Within PBEsol on r2SCAN+rVV10 geometries, a freestanding HfO2 membrane with (011) faces and 8 cation layers, derived from the polar oIII polymorph (Pca2_1) (polarization along c, H2O adsorbed on both sides, 5 per side per 37 Å² surface cell) (remark: the same calculation in r2SCAN+rVV10 missed its lab check; includes the effect of the field from its faces' net charge; rough, as the bare film leaves this phase) is found to have an energy change from the bare film (per H2O taken up, negative if favorable) of -0.975 eV.